compound; space group; case; method; density of states within about 0.4 eV of the Fermi level [states/eV per atom]
Ir3Ba2O9; #197; Y at the Ba position (Y_{Ba}), 1/4 substitution; DFT-r2SCAN; 0.603
AlRhIrMg; #216; neutral antisite Al on the Rh sublattice (Al_{Rh}), 32 atoms per supercell; DFT-PBEsol; 0.236
Hf5C4O; #12; P at the C position (P_{C}) (site 1 of 2), 1/12 substitution; MVS; 0.204
AgLaMg; #157; -; AM05; 0.967